Computed values

NaLiZnSe2(010) slab [C2/m, #12], 8.1 Å film by PBEsol → surface energy σ 0.48 J/m²